| compound | space group | system | theory | remark | energy of formation [eV/atom] |
|---|---|---|---|---|---|
| W2MoSi6 | C222, no. 21 | - | DFT (r2SCAN) | doubtful: it includes the strain energy of another functional's geometry | -0.31 |
| HfMoN2 | P-6m2 | - | PET-OMat-S (machine-learned potential) | - | -0.96 |
| Bi3SbTe6 | Pm, no. 6 | 2D sheet, 1 monolayer | PBE+D3(BJ) | - | -0.11 |
| Mg6AlSn | P-6m2 | - | DFT (r2SCAN) | - | -0.05 |